Computed values

crystal & symmetry & case & functional & remark & result & lab value \\
\hline
tetragonal TaNa2CsS4 & I-42m & (100)-oriented surface, 7.2 Å thick film & r2SCAN & - & surface energy γ 0.22 J m-2 & - \\
Ti3GaC & R-3m & Pb substituting for Ga, 1 in 7 & PBEsol & - & substitutional energy 0.79 eV & - \\
monoclinic Cu2Ag7 & C2/m & (100)-oriented surface, 17.3 Å thick film & HSE06 & - & E_vac − E_F 4.06 eV & - \\
ilmenite-type ZnTiO3 & R-3 & Ge substituting for Ti, 1 in 8 & r2SCAN & - & substitutional energy 4.80 eV & - \\
rhombohedral PtU & R-3m & (11-20)-oriented surface, 5.7 Å thick film & PBEsol+SOC & - & surface energy γ 1.81 J m-2 & - \\
NaAcPo2 & R-3m & (11-20) surface, 4.8 Å film & HSE06 & - & CBM depth below vacuum 2.71 eV & - \\
monoclinic Zn2Ni4Y2La & C2/m & (010)-oriented surface, 8.2 Å thick film & HSEsol & - & theoretical band gap 0.00 eV & - \\
USi & Pnma & - & PBEsol & - & unit cell dimension a 8.650 angstrom; b 3.479 angstrom; lattice constant c 4.891 angstrom; calculated density 12.01 g/cm^3; average nearest-neighbor distance 2.627 angstrom; minimum distance between any two atoms 2.394 angstrom & density = 10.4 g/cm³ (ζ, orthorhombic) \\
monoclinic Hf2TaS4TeSe & Cm & - & HSE06+D3(BJ) & - & E_form -1.29 eV atom⁻¹ & - \\
BaCuAs & I41md & (100) surface, 8.8 Å film & optPBE-vdW & doubtful: it includes the strain energy of another functional's geometry & surface energy γ 0.90 J m-2 & - \\
Li3TaO4 & P2/c & Pt substituting for Li (site 3 of 3), 1 in 12 & LDA & doubtful: it includes the strain energy of another functional's geometry & substitutional energy 6.56 eV & - \\
hexagonal AlV2N & P63/mmc & - & HSE06 & - & density of electronic states g(E) within roughly 0.4 eV on either side of the Fermi level 0.503 states/eV per atom & - \\